We ran r2SCAN on InAl3As4 (space group Pmn21) and found that its V/N is 24 Å³ per atom.

When La5Bi3 (space group P63/mcm) is calculated with r2SCAN, the calculated electronic band gap is 0.0 eV.

When cubic PdIrEu2 (space group Fm-3m) is calculated with r2SCAN, the largest site-resolved magnetic moment is 6.62 μ_B, the magnetization is 1.75 T, the magnitude of the spin polarisation P at the Fermi energy is 82 % and the energy of the lowest non-ferromagnetic order relative to the ferromagnetic state is 8 meV per magnetic atom.

When monoclinic KC2O3F3 (space group Cm) is calculated with PBE0, the calculated electronic band gap is 7.8 eV.

We ran r2SCAN on tetragonal YOCl (space group P4/nmm) and found that its mass density is 4.59 g/cm³, its energy relative to competing phases is 17 meV atom⁻¹ and its cohesive energy of the solid is 6.18 eV per atom.

We ran r2SCAN on TaVC2 (space group P4/mmm) and found that its largest site-resolved magnetic moment is 0.89 μ_B, its magnetization is 0.00 T, its magnitude of the spin polarisation P at the Fermi energy is 0.0 % and its energy of the lowest non-ferromagnetic order relative to the ferromagnetic state is -70 meV per magnetic atom.

We ran r2SCAN on LuCo2Be4 (space group P42/mnm) and found that its formation energy from the elements is -0.1 eV per atom.

We ran r2SCAN on cubic Cu3Gd3Sb4 (space group I-43d) and found that its mass density is 8.59 g/cm³, its energy relative to competing phases is -2 meV atom⁻¹ and its cohesive energy of the solid is 4.22 eV per atom.